Calculated properties

Within MACE-MPA-0 (machine-learned potential), ordered PbSr₀.₅Ca₀.₅Te₂ (P2/m, #10) is found to have a volume of 36 Å³ per atom. Within PET-OMat-S (machine-learned potential), TiVC (I41md) is found to have a volume of 12 Å³ per atom. BaAu₃Ge (P4/nmm, #129) was studied in SOGGA, where its volume equals 22 Å³ per atom. RhPdGa (I4mm, #107) was studied in PBEsol, where its volume equals 14 Å³ per atom.